Simulation summary

* Fe3VN (space group P4/mmm, #123), -1% biaxial strain in the (110) plane: r2SCAN (remark: doubtful) DOS near E_F (about ±0.2 eV) 0.901 states/eV per atom, spin polarization around the Fermi energy -54.82 %, largest on-site spin moment 2.751 Bohr magnetons
* SnTiS2Se2 (space group C2/m, #12): SCAN DOS near E_F (about ±0.2 eV) 0.230 states/eV per atom
* ScMn2Sb2 (space group P-3m1), +2.4% biaxial strain in the (0001) plane, other dimensions held: PBEsol DOS near E_F (about ±0.2 eV) 0.780 states/eV per atom, largest on-site spin moment 3.385 Bohr magnetons, average of the two in-plane principal stresses (tension taken as positive) 3.511 GPa
* copper(II) selenide, freestanding sheet: LDA DOS near E_F (about ±0.2 eV) 0.578 states/eV per atom